We ran GGA-PBEsol on a neutral Ca-on-Mg antisite in Rb2CaMgBi2 (P-4m2) (24-atom cell, from the pure elements) and found that its defect formation energy is -0.53 eV.
We ran LDA on a Ba-on-Rb substitution in AlLiRb₂H₆ (Fm3̄m) (1-in-8 replacement) and found that its substitution energy is -0.30 eV.
We ran HISS on the (001) surface of YCu4P2 (P42/mnm) (9.4 Å film) (remark: doubtful: it includes the strain energy of another functional's geometry) and found that its surface energy is 1.30 J/m².
We ran r²SCAN on the (0 0 1) facet of Cu₂AgAu₂Pd₂ (C2/m) (17.7 Å thick film) and found that its calculated band gap is 0.00 eV.
When a neutral Mo interstitial in MoCoGe4 (Pmc21) (24-atom cell, from the pure elements) is calculated with LDA (remark: doubtful: it includes the strain energy of another functional's geometry), the defect formation energy is 2.37 eV.
We ran vdW-DF-cx on Sr2CaAg2Al7 (C2/m) and found that its density of states within about 0.4 eV of the Fermi level is 0.410 states/eV per atom.
We ran HSE on a Ge-on-Ga substitution (site 1 of 2) in AlGaInP₃ (Pm) (1-in-4 replacement) (remark: doubtful: it includes the strain energy of another functional's geometry) and found that its substitution energy is 1.84 eV.
When La2BiS (R-3m) is calculated with HSE, the calculated band gap is 0.00 eV.